Within DFT (PBEsol), the band of the C-H stretch of CH2 bonded to C and three Mo (the higher in wavenumber of 2 such; one mode per cell) at the reacting site after the step Et* → CH2=CH2* + H* (earlier: Et is adsorbed alone) on pristine Mo(110) slab (1.1 nm² supercell) (remark: such values missed their lab check in r2SCAN+rVV10; the product may have lower forms) is found to have an ω_harm of 2931 cm^-1. Within LAK on r2SCAN geometries, a Zn atom (bonded to 4 O; 2.14 Å from the defect) at an O vacancy (charge 0; the missing O was bonded to 2 Ga and 1 Zn; nearest metals Ga at 1.4 Å, Ga at 1.7 Å, Zn at 2.1 Å, Ga at 3.5 Å and Ga at 3.8 Å) in amorphous Ga-Zn-O with Ga:Zn = 2:1 (remark: such values missed their lab check; a learned potential made the glass) is found to have a QCC C_Q for Zn-67 of 34.2 MHz. Within DFT (PBEsol), a freestanding 0.4 nm (111) film of Ni (nickel) [Fm-3m] (2-layer slab) (remark: this method missed its lab check on elements' work functions) is found to have a workfunction ϕ of 5.19 eV. A gain peak (mostly the C-H stretch of CH bonded to two C and Ru) in the infrared difference spectrum (after less before, reacting groups only, field normal to the surface, 20 cm-1 line width) of the step Ru(chd)(CO)3 → Ru(chd)(CO)2* + CO (chd = 1,3-cyclohexadiene) on (0001)-oriented β-Si3N4 with 6.0 NH2 and 6.0 NH surface species per nm² (1.5 nm² supercell) was studied in r2SCAN+rVV10 (remark: not checked against measurements; the product may have lower forms), where its IR intensity gained per cell (single-line equivalent at equal height) equals 18 km/mol. Er on Cd's site in zinc-blende CdTe [F-43m] (with chemical potentials relative to the elements of 0 eV for Er and 0 eV for Cd) was studied in r2SCAN+rVV10 with HSE06 band edges + a hydrogenic model with r2SCAN's band mass (remark: the guest's 4f shell is frozen; not checked against measurements), where its defect formation energy at the valence band maximum (q = 0) equals -0.99 eV. A Ru interstitial defect (Ru_i) in ordered Mg0.125Zn0.875Se [F-43m] (atomically ordered alloy) was studied in DFT (r2SCAN) (remark: the spin is unsure; a lower state may be missing), where its no. of unpaired e⁻ (charge +2) equals 0.0, its no. of unpaired e⁻ (charge +1) equals 1, its no. of unpaired e⁻ (charge 0) equals 2, its m_loc(Ru), q = +1, PAW-sphere projection equals 0.87 μ_B and its m_loc(Ru), q = 0, PAW-sphere projection equals 1.73 μ_B. Within LAK ΔSCF on r2SCAN geometries, an O atom (of a hydroxyl; neighbours Ga at 1.98 Å (which has 5 O), In at 2.03 Å (4 O); H at 0.990 Å; 0.99 Å from the defect) at interstitial H (charge +1; as a hydroxyl; nearest metals In at 2.4 Å, Ga at 2.4 Å, Ga at 2.5 Å, In at 2.6 Å and In at 3.8 Å) in amorphous In-Ga oxide (In:Ga = 1:1) (remark: a learned potential made the glass; without the cell's charged background, about 0.2 eV higher per unit of positive charge) is found to have a core-electron binding energy shift ΔCEBE of O 1s from the O mean in the defect-free film of 1.74 eV. Within rev-vdW-DF2, the reaction Hf(CH3O)(MeCp)* → Hf(MeCp)* + CH3O* on Si-terminated HfSi(210) (axes b < c < a) is found to have a TS Hf···O distance (bond cleavage) of 4.12 Å, an absolute value of the transition-state imaginary frequency, frozen slab of 117 cm^-1, a q_ads(TS), net Bader charge of -0.06 e and a ZPE correction to Ea,fwd of -0.02 eV. A Mg–N defect pair (Mg_C–N_C) in C (carbon) [Fd-3m] (charge 0, spin 1/2, about Cs symmetry, nucleus: N with 3 C at 1.48 Å and 1 Mg at 1.80 Å, part of the defect, 3.04 Å from the atom with the most spin) was studied in r2SCAN on HSE06 geometries (remark: in a test radical the isotropic part was over 25% off the all-electron value), where its ¹⁴N Fermi contact hyperfine constant equals -1.45 MHz and its ¹⁴N dipolar HFCC A_dip (A∥ = A_iso + 2A_dip) equals 0.13 MHz. the aqueous cleavage of the Si-B bond of SiH2(OH)-BH3⁻ (a cluster model of boron-doped silicon) by acid hydrolysis with H3O⁺ (extra explicit H2O: 3, etchant: 1 mol/L, pathway: direct, no adduct) was studied in ωB97M-V/SMD//B3LYP-D4 (remark: this method missed its lab check; probably too high, as the hydronium must stay beside the bond), where its ΔE‡_elec(gas) contribution to ΔG‡ (25 °C) equals -430.1 kJ/mol, its implicit solvation term in ΔG‡ (25 °C) equals 443.0 kJ/mol, its vibrational zero-point term in the activation Gibbs energy at T = 25 °C equals 7.5 kJ/mol, its finite-temperature enthalpy correction to the Gibbs free energy barrier (without ZPVE) at 25 °C equals -3.0 kJ/mol and its −TΔS‡ at 25 °C equals 54.3 kJ/mol. the surface reaction AlClF2* → AlClF* + F* on aluminum-terminated D023-ZrAl3(110) was studied in harmonic transition-state theory on r2SCAN+rVV10//rev-vdW-DF2 (remark: the same calculation in rev-vdW-DF2 missed its lab check on barriers), where its 200 °C forward rate constant, log10(k/s⁻¹) equals 6.8, its 300 °C forward rate constant, log10(k/s⁻¹) equals 7.9, its 400 °C forward rate constant, log10(k/s⁻¹) equals 8.7, its log10 kb (s⁻¹ per site, unit coverages) at 300 °C equals 10.2 and its log₁₀ of the surface reaction probability per collision from the gas phase at 300 °C equals 0.0. I(ads) on NiSi(111) with Ni/Si termination and 13.0 O(ads) per nm² already present (1.16 nm² surface supercell) was studied in rev-vdW-DF2 (remark: the surface itself rearranges; the layer rearranges into a lower form than its reference; may include a further rebuilding of the surface), where its q_Bader(ads) equals -0.20 e, its change in surface work function after adsorption equals -0.28 eV and its largest harmonic frequency of the adsorbed species equals 131 cm^-1. Within DFT (r2SCAN), a Zn atom (bonded to 4 O; 2.66 Å from the defect) at interstitial H (charge -1; as a hydroxyl; nearest metals Zn at 2.7 Å, Ga at 2.7 Å, Ga at 2.9 Å, In at 2.9 Å and Ga at 3.2 Å) in amorphous In-Ga-Zn oxide (In:Ga:Zn = 1:3:2) (remark: such values missed their lab check; a learned potential made the glass; metals trap two of the electrons, and in HSE06 such forms are almost never as stable as charge +1) is found to have a QCC C_Q for Zn-67 of -15.6 MHz and a quadrupolar asymmetry of 0.87. An O atom (neighbours In at 2.10 Å (which has 5 O), In at 2.20 Å (5 O), In at 2.24 Å (5 O), In at 2.36 Å (6 O)) in amorphous In-Ga-O with In:Ga = 3:1 (melt-quench model no. 7, without defects, 1 eV smearing, energy calibration from the experimental ZnO peak position) was studied in r2SCAN with a full core hole (remark: such values missed their lab check; a learned potential made the glass), where its leading-edge position of the O K-edge XAS at σ_abs = 0.25 Mb equals 531.51 eV, its spectral centroid Ec of the oxygen K-edge absorption in the range 528 to 548 eV equals 538.01 eV, its location of the 1st of 2 maxima in the O K-edge absorption cross-section equals 533.4 eV and its position of the 2nd of 2 oxygen K-edge absorption peaks equals 539.4 eV. A gain peak (mostly the C-H stretch of CH3 bonded to N; the highest in wavenumber of 3 such) in the infrared difference spectrum (after less before, reacting groups only, field normal to the surface, 20 cm-1 line width) of the step O-H* + Hf(NMe2)4 → O-Hf(NMe2)3* + HNMe2 on hydroxylated MgO(111), with 13.1 bridging OH per nm² (0.9 nm² cell) was studied in r2SCAN+rVV10 (remark: not checked against measurements; the product may have lower forms), where its IR intensity gained per cell (single-line equivalent at equal height) equals 9.4 km/mol. P on Zn's site in MgZn3Se4 [P-43m] (an ordered alloy) was studied in DFT (r2SCAN), where its m_loc(P), q = 0, PAW-sphere projection equals 0.32 μ_B. Within DFT (r2SCAN), an O atom (bonded to 2 In and 1 Ga; 3.38 Å from the defect) at an O vacancy (charge +2; the missing O was bonded to 2 In and 2 Ga; nearest metals In at 2.0 Å, Ga at 2.3 Å, Ga at 2.4 Å, In at 2.5 Å and In at 3.5 Å) in amorphous In-Ga-O with In:Ga = 1:2 (remark: not checked against measurements; a learned potential made the glass; without the cell's charged background, about 0.2 eV higher per unit of positive charge; with the core hole its sign may differ) is found to have an initial-state oxygen 1s core-electron binding energy minus its mean value in the film without defects of -0.42 eV and an initial-state oxygen 1s core-electron binding energy minus that of the same atom without the defect of -0.02 eV. monoclinic P21/c Hf0.75Zr0.25O2 with 6.25% cation-site Ba doping and 3.12% of O sites vacant for charge compensation (unstressed, disorder represented by a single Hf23Zr7Ba2O62 quasirandom cell) was studied in r2SCAN+rVV10, where its monoclinic angle β equals 98.5 deg and its cell volume normalized per cation site equals 34.84 Å^3. Within DFT (PBEsol), the band of the umbrella of SiH3 bonded to O (one mode per cell) at the reacting site after the step O-H* + SiH3(NiPr2) → O-SiH3* + HNiPr2 on OH-terminated α-cristobalite SiO2(101) with 4.9 single Si-OH groups per nm² (1.6 nm² supercell) (remark: not checked against measurements; another conformer than in r2SCAN+rVV10; the product may have lower forms) is found to have an absolute IR intensity A per cell (E-field perpendicular to the surface) of 130 km/mol. Within HSE06 ΔSCF on r2SCAN+rVV10 geometries, a C atom (bonded to 3 H and C) of intact adsorbed acetic acid on bare 4H-SiC(11-20) (coverage 0.93 per nm²) (remark: at best metastable, as a reacted form is lower) is found to have a C 1s binding energy (referenced to the vacuum level of the adsorbate-free surface, calibrated to one measured line) of 290.07 eV and an EB(C 1s) − EB(substrate C 1s) of 2.17 eV. Within r2SCAN+rVV10, a gain peak (mostly the O-H stretch of weakly hydrogen-bonded OH bonded to Ga) in the infrared difference spectrum (after less before, reacting groups only, field normal to the surface, 20 cm-1 line width) of the step H2O(g) → OH* + H* (at two bonded surface atoms (bare Ga and bare N)) on clean GaN(10-10) (1.3 nm² cell) (remark: not checked against measurements; the product may have lower forms) is found to have an IR intensity gained per cell (single-line equivalent at equal height) of 1.1 km/mol. Within DFT (r2SCAN), Ce incorporated on the Al sublattice (Ce_Al) in ordered In0.5Al0.5P [P-4m2] is found to have a no. of unpaired e⁻ (charge +1) of 0.0, a no. of unpaired e⁻ (charge 0) of 1 and a m_loc(Ce), q = 0, PAW-sphere projection of 0.95 μ_B. Within DFT (r2SCAN), an O atom (of a hydroxyl; neighbours Ga at 1.87 Å (which has 4 O), Ga at 1.91 Å (4 O); H at 1.009 Å; 1.01 Å from the defect) at interstitial H (charge +1; as a hydroxyl; nearest metals Ga at 2.4 Å, Ga at 2.5 Å, Ga at 2.5 Å, Zn at 3.0 Å and Ga at 3.1 Å) in amorphous Ga-Zn-O with Ga:Zn = 5:1 (remark: such values missed their lab check; a learned potential made the glass; the sign means little, as η is near 1) is found to have a ¹⁷O QCC (C_Q) of 5.08 MHz and a quadrupolar asymmetry of 0.80. A freestanding 0.79 nm (001) film of W2N (ditungsten nitride) [I4_1/amd] (12 atomic planes thick, symmetric W-terminated slab cut 0.14 Å above the nearest underlying N layer, at 300 K, I ∥ the better-conducting in-plane <100> axis) was studied in RPBE on rescaled r2SCAN geometries (remark: not checked against measurements), where its ballistic conductance per unit width equals 7.89 G₀/nm, its conductance per unit cross-section in the ballistic limit equals 0.771 ×10¹⁵ S/m², its Sharvin conductance per unit area relative to the bulk value equals 0.873 and its bulk-normalized conductivity (CRTA, same τ as bulk) equals 0.947.